{"compound": "rhombohedral SrCaScReO6", "space_group": "#166", "system": "2 + 2 superlattice", "method": "GGA-PBEsol", "density [g/cm³]": 6.062, "mean distance to the nearest neighbour [Å]": 2.102, "lattice constant a [Å]": 5.602, "lattice constant c [Å]": 27.51, "mean distance from Sr to its 12 nearest neighbours [Å]": 2.813, "mean distance from Ca to its 12 nearest neighbours [Å]": 2.795}
{"compound": "monoclinic La2Pt4AlGeSi2", "space_group": "#11", "system": "2 + 2 superlattice", "method": "GGA-PBE", "volume [Å³ per atom]": 19.2}
{"compound": "tetragonal ordered Al0.5In0.5BSb2", "space_group": "#115", "system": "1 + 1 superlattice", "method": "GGA-PBE", "density [g/cm³]": 5.356, "mean distance to the nearest neighbour [Å]": 2.469, "lattice constant a [Å]": 4.068, "lattice constant c [Å]": 12.18, "mean distance from In to its 4 nearest neighbours [Å]": 2.785, "mean distance from Al to its 4 nearest neighbours [Å]": 2.641}
{"compound": "trigonal ordered ZnSe0.5Te0.5", "space_group": "#156", "method": "WC", "volume [Å³ per atom]": 25.2}
{"compound": "PdRuFe4", "space_group": "Cmmm", "system": "1 + 1 superlattice", "method": "MACE-MPA-0 (machine-learned potential)", "shear modulus (Hill average) [GPa]": 49.66, "Young's modulus (Hill average) [GPa]": 136.7, "Poisson's ratio (Hill average)": 0.376, "longitudinal speed of sound in a polycrystal [km/s]": 5.269, "transverse speed of sound in a polycrystal [km/s]": 2.345, "elastic Debye temperature [K]": 333.3}
{"compound": "tetragonal TiNbCuRuAl4", "space_group": "#115", "system": "2 + 2 superlattice", "method": "revPBE", "formation energy [eV per atom]": -0.30}
{"compound": "TaWN2", "space_group": "P3m1", "method": "DFT-LDA", "calculated band gap [eV]": 0.00}
{"compound": "TiMoGe2", "space_group": "P-6m2", "method": "DFT-LDA", "density of states within about 0.4 eV of the Fermi level [states/eV per atom]": 0.677}
{"compound": "tetragonal ordered Ta0.5Nb0.5SF2", "space_group": "#123", "system": "1 + 1 superlattice", "method": "GGA-PBEsol", "volume [Å³ per atom]": 19.2}
{"compound": "CoNiSi2Ge2", "space_group": "R-3m", "system": "2 + 2 superlattice", "method": "MS2", "remark": "doubtful: it includes the strain energy of another functional's geometry", "formation energy [eV per atom]": -0.23}
{"compound": "GaTe", "system": "2D sheet", "method": "HSEsol", "ionization potential [eV]": 5.80}
{"compound": "SnSSe", "system": "2D sheet", "method": "optB86b-vdW", "formation energy [eV per atom]": -0.37}